Cd2As3P (C2); HSE06 hybrid DFT (remark: doubtful: it includes the strain energy of another functional's geometry); alloy formation enthalpy from the I4122 parent compounds CdAs2 and CdP2 12.03 meV per atom
orthorhombic CuGaSTe (I2_12_12_1); DFT-LDA; calculated minimum direct energy gap 0.287 eV
Hf3CN2 (P-3m1); DFT (PBEsol); S-wave velocity of the polycrystalline material 3.682 km s⁻¹; Debye temperature from elastic wave velocities 534.3 K
tetragonal TiAu2Cu (P4/mmm); HSE06 hybrid DFT; net magnetic moment μ 0.27 μB/atom
CsAlSi (P63/mmc); DFT (PBEsol); enthalpy of formation 0.00 eV atom⁻¹
tetragonal Rb2HfCl4Br2 (I4/m); DFT (PBEsol); ε(0) 7.2
Ca4TeSe3 (R-3m); DFT-LDA; average electron effective mass 0.35 m_e
hexagonal Ag5In (P-62m); PET-OMAD-S (machine-learned potential); C44 26.95 GPa; polycrystalline Poisson's ratio ν (Hill average) 0.378; polycrystalline P-wave velocity 3.697 km s⁻¹; S-wave velocity of the polycrystalline material 1.638 km s⁻¹; Debye temperature from elastic wave velocities 212.7 K
β-copper aluminum oxide; DFT (PBEsol); modulus of rigidity (Hill average) 43.52 GPa; Hill Young's modulus E_H 115.6 GPa; polycrystalline Poisson's ratio ν (Hill average) 0.328; polycrystalline P-wave velocity 6.038 km s⁻¹; S-wave velocity of the polycrystalline material 3.054 km s⁻¹
monoclinic In2BiSbS2 (Cm); HSE06+D3(BJ); calculated energy gap 1.15 eV
cubic W7Ge (Pm-3); MACE-MPA-0 (machine-learned potential); lowest optical-branch frequency at the BZ center (negative for an imaginary mode) 75.81 cm⁻¹
trigonal CdPbSeTe (P3m1), at 1.5 GPa; rVV10 (remark: without LO-TO splitting); highest-frequency Γ mode without LO–TO splitting 164 cm⁻¹